DFT results

Q: What does r²SCAN+rVV10 give for cattierite (cobalt disulphide)?
A: The largest atomic moment is 1.04 μB, the magnetisation is 0.28 T, the size of the spin polarisation at Fermi level is 100 % and the lead of parallel spins over the best other order is 49 meV per magnetic atom.
Experiment gives it an ordered moment of 0.882 μB (pyrite type, single crystal, for Co, 20 K, unpolarised neutron diffraction) and a saturation moment per atom of 0.28 μB (bulk, printed per Co atom).